Computed values

Calculations on a (10-10) slab of kotulskite (palladium monotelluride) (10.8 Å thick) with HSE (remark: doubtful: it includes the strain energy of another functional's geometry) yield a specific surface energy of 0.40 J/m2.

With GGA-PBEsol, we obtain for tetragonal Cr7 V1 in I4/mmm (remark: without LO-TO splitting) a highest Γ-point phonon frequency of 350 1/cm.